Calculated properties

crystal & symmetry & system & method & remark & result \\
\hline
Eu5 Pd2(100) surface & C2/c & 8.2 Å film & DFT-r2SCAN & doubtful: it includes the strain energy of another functional's geometry & surface energy 0.62 J/m2 \\
As2 La1 Pt2 Sr1(11$\bar{2}$0) surface & P$\bar{3}$m1 & 4.3 Å film & DFT-r2SCAN & - & mean distance to the nearest neighbour 2.621 Å; distance between the film's outermost nuclei 3.119 Å; shortest distance between two atoms 2.441 Å \\
LiNb4O6 & Pmmm & neutral Li-on-Nb antisite (site 3 of 3), 33-atom cell, from the pure elements & PET-OMAD-S (machine-learned potential) & - & formation energy 1.46 eV \\
Li1 Pt1 Sn1 & F$\bar{4}$3m & - & DFT-PBEsol & - & computed band gap 0.00 eV \\